r2SCAN run on amorphous InGaZnO_x (In/Ga/Zn molar ratio 3/1/2), O atom (bonded to 3 In and 1 Zn; 2.90 Å from the defect) at an O vacancy with one H 4.0 Å away (charge -1; as H on metal; the missing O was bonded to 2 In and 2 Zn; the metals nearest to the vacant site are In at 1.3 Å, In at 1.7 Å, In at 2.8 Å, Zn at 3.8 Å and Ga at 3.8 Å) (remark: not checked against measurements; a learned potential made the glass; metals trap two of the electrons, and in HSE06 such forms are almost never as stable as charge +1; without the cell's charged background, about 0.2 eV higher per unit of positive charge; with the core hole its sign may differ) finished: initial-state O 1s binding-energy shift (relative to its element's mean in the defect-free film) = -0.28 eV, initial-state O 1s binding-energy shift (relative to the same atom without the defect) = 0.10 eV
r2SCAN run on gallium zinc oxide (amorphous, 1 Ga per 1 Zn), O atom (bonded to 1 Ga and 3 Zn; 3.31 Å from the defect) at an O vacancy with one H 2.8 Å away (charge -1; as H on metal; the missing O was bonded to 2 Ga and 1 Zn; the metals nearest to the vacant site are Ga at 1.5 Å, Zn at 1.9 Å, Ga at 2.1 Å, Zn at 3.3 Å and Ga at 3.4 Å) (remark: not checked against measurements; a learned potential made the glass; metals trap two of the electrons; without the cell's charged background, about 0.2 eV higher per unit of positive charge; with the core hole its sign may differ) finished: initial-state O 1s binding-energy shift (relative to its element's mean in the defect-free film) = 0.05 eV, initial-state O 1s binding-energy shift (relative to the same atom without the defect) = -0.14 eV
r2SCAN run on gallium zinc oxide (amorphous, 2 Ga per 1 Zn), O atom (bonded to 2 Ga and 2 Zn; 2.57 Å from the defect) at an O vacancy (charge 0; the missing O was bonded to 2 Ga and 1 Zn; nearest metals Zn at 1.3 Å, Ga at 1.6 Å, Ga at 2.8 Å, Ga at 3.2 Å and Ga at 3.5 Å) (remark: not checked against measurements; a learned potential made the glass; includes a lasting rearrangement of the glass; with the core hole its sign may differ) finished: initial-state O 1s binding-energy shift (relative to its element's mean in the defect-free film) = 1.07 eV, initial-state O 1s binding-energy shift (relative to the same atom without the defect) = 0.05 eV
r2SCAN run on indium zinc oxide (amorphous, 1 In per 1 Zn), O atom (bonded to 2 In and 2 Zn; 3.79 Å from the defect) at an O vacancy holding one H (charge -1; as H on metal; the missing O was bonded to 3 In; nearest metals In at 2.1 Å, In at 2.2 Å, In at 2.3 Å, Zn at 3.1 Å and Zn at 3.2 Å) (remark: not checked against measurements; a learned potential made the glass; it may ionize in a larger cell; metals trap two of the electrons, and in HSE06 such forms are almost never as stable as charge +1; without the cell's charged background, about 0.2 eV higher per unit of positive charge; with the core hole its sign may differ) finished: initial-state O 1s binding-energy shift (relative to its element's mean in the defect-free film) = 0.18 eV, initial-state O 1s binding-energy shift (relative to the same atom without the defect) = -0.01 eV
r2SCAN run on amorphous In-Ga oxide (In:Ga = 3:1), O atom (bonded to 2 In and 1 Ga; 3.73 Å from the defect) at interstitial H (charge +1; as a hydroxyl; nearest metals In at 2.7 Å, In at 2.7 Å, In at 2.8 Å, In at 2.9 Å and In at 3.0 Å) (remark: not checked against measurements; a learned potential made the glass; includes a lasting rearrangement of the glass; without the cell's charged background, about 0.2 eV higher per unit of positive charge; with the core hole its sign may differ) finished: initial-state O 1s binding-energy shift (relative to its element's mean in the defect-free film) = -0.32 eV, initial-state O 1s binding-energy shift (relative to the same atom without the defect) = 0.15 eV
r2SCAN run on amorphous In-Ga oxide (In:Ga = 1:2), O atom (bonded to 2 In and 2 Ga; 3.16 Å from the defect) at an O vacancy holding one H (charge +1; as H on metal; the missing O was bonded to 3 Ga; nearest metals Ga at 1.6 Å, Ga at 2.8 Å, Ga at 2.9 Å, In at 3.1 Å and Ga at 3.5 Å) (remark: not checked against measurements; a learned potential made the glass; without the cell's charged background, about 0.2 eV higher per unit of positive charge; with the core hole its sign may differ) finished: initial-state O 1s binding-energy shift (relative to its element's mean in the defect-free film) = 0.22 eV, initial-state O 1s binding-energy shift (relative to the same atom without the defect) = -0.11 eV
r2SCAN run on gallium zinc oxide (amorphous, 5 Ga per 1 Zn), O atom (bonded to 3 Ga and 1 Zn; 3.29 Å from the defect) at an O vacancy (charge +2; the missing O was bonded to 3 Ga; nearest metals Ga at 1.9 Å, Ga at 2.6 Å, Ga at 2.8 Å, Ga at 3.0 Å and Ga at 3.0 Å) (remark: not checked against measurements; a learned potential made the glass; includes a lasting rearrangement of the glass; without the cell's charged background, about 0.2 eV higher per unit of positive charge; with the core hole its sign may differ) finished: initial-state O 1s binding-energy shift (relative to its element's mean in the defect-free film) = 0.03 eV, initial-state O 1s binding-energy shift (relative to the same atom without the defect) = 0.09 eV
r2SCAN run on amorphous InGaZnO_x (In/Ga/Zn molar ratio 1/3/2), O atom (bonded to 2 In and 1 Ga; 2.23 Å from the defect) at an O vacancy (charge +2; the missing O was bonded to 2 Ga; nearest metals Ga at 1.6 Å, Ga at 2.7 Å, Zn at 2.8 Å, Ga at 3.1 Å and In at 3.5 Å) (remark: not checked against measurements; a learned potential made the glass; includes a lasting rearrangement of the glass; without the cell's charged background, about 0.2 eV higher per unit of positive charge; with the core hole its sign may differ) finished: initial-state O 1s binding-energy shift (relative to its element's mean in the defect-free film) = -0.57 eV, initial-state O 1s binding-energy shift (relative to the same atom without the defect) = 0.00 eV
r2SCAN run on amorphous In-Ga-Zn oxide (In:Ga:Zn = 1:2:1), O atom (bonded to 2 In and 2 Ga; 3.52 Å from the defect) at an O vacancy holding one H (charge -1; as H on metal; the missing O was bonded to 2 In, 1 Ga and 1 Zn; nearest metals Zn at 1.9 Å, In at 2.3 Å, In at 2.3 Å, Ga at 2.5 Å and In at 3.4 Å) (remark: not checked against measurements; a learned potential made the glass; it may ionize in a larger cell; metals trap two of the electrons, and in HSE06 such forms are almost never as stable as charge +1; without the cell's charged background, about 0.2 eV higher per unit of positive charge; with the core hole its sign may differ) finished: initial-state O 1s binding-energy shift (relative to its element's mean in the defect-free film) = 0.01 eV, initial-state O 1s binding-energy shift (relative to the same atom without the defect) = -0.11 eV
r2SCAN run on amorphous In-Ga-Zn oxide (In:Ga:Zn = 1:4:1), O atom (bonded to 1 In and 2 Ga; 3.40 Å from the defect) at interstitial H (charge +1; as a hydroxyl; nearest metals Ga at 2.4 Å, In at 2.8 Å, Ga at 2.8 Å, Ga at 3.0 Å and In at 3.1 Å) (remark: not checked against measurements; a learned potential made the glass; without the cell's charged background, about 0.2 eV higher per unit of positive charge; with the core hole its sign may differ) finished: initial-state O 1s binding-energy shift (relative to its element's mean in the defect-free film) = 0.22 eV, initial-state O 1s binding-energy shift (relative to the same atom without the defect) = 0.12 eV
r2SCAN run on amorphous In-Ga oxide (In:Ga = 1:1), O atom (bonded to 1 In and 2 Ga; 2.85 Å from the defect) at an O vacancy (charge 0; the missing O was bonded to 3 In and 1 Ga; nearest metals Ga at 1.6 Å, In at 2.1 Å, In at 2.3 Å, In at 2.6 Å and In at 3.2 Å) (remark: not checked against measurements; a learned potential made the glass; with the core hole its sign may differ) finished: initial-state O 1s binding-energy shift (relative to its element's mean in the defect-free film) = -0.42 eV, initial-state O 1s binding-energy shift (relative to the same atom without the defect) = -0.16 eV
r2SCAN run on amorphous InGaZnO_x (In/Ga/Zn molar ratio 3/1/1), O atom (bonded to 3 In and 1 Zn; 2.98 Å from the defect) at an O vacancy holding one H (charge +1; as H on metal; the missing O was bonded to 1 In and 2 Ga; nearest metals Ga at 1.9 Å, Ga at 2.2 Å, In at 2.8 Å, In at 3.4 Å and In at 3.5 Å) (remark: not checked against measurements; a learned potential made the glass; without the cell's charged background, about 0.2 eV higher per unit of positive charge; with the core hole its sign may differ) finished: initial-state O 1s binding-energy shift (relative to its element's mean in the defect-free film) = 0.05 eV, initial-state O 1s binding-energy shift (relative to the same atom without the defect) = 0.18 eV